Simulation summary

[r2SCAN meta-GGA] cubic MgPtAs(1 1 0) surface (F-43m), 10.7 Å thick film: mean density of states in a window of roughly ±0.2 eV centred on E_F = 0.346 states/eV per atom